Calculated properties

According to rMS-RPBEl, GeLa<sub>3</sub>S<sub>2</sub>(001) surface [Immm] (thickness t = 6.3 Å) has an average DOS within approximately ±0.2 eV of the Fermi level of 0.464 states/eV per atom. According to BEEF-vdW, MoO<sub>4</sub>Ta [Cmmm] has an average DOS within approximately ±0.2 eV of the Fermi level of 0.615 states/eV per atom. At the GGA-PBEsol level, NiPt<sub>2</sub>Ta(100) surface [Pmmn] (thickness t = 8.8 Å) shows an average DOS within approximately ±0.2 eV of the Fermi level of 0.627 states/eV per atom. At the optB88-vdW level, AsCNbTi(11-20) surface [P-6m2] (thickness t = 6.5 Å) shows an average DOS within approximately ±0.2 eV of the Fermi level of 0.453 states/eV per atom.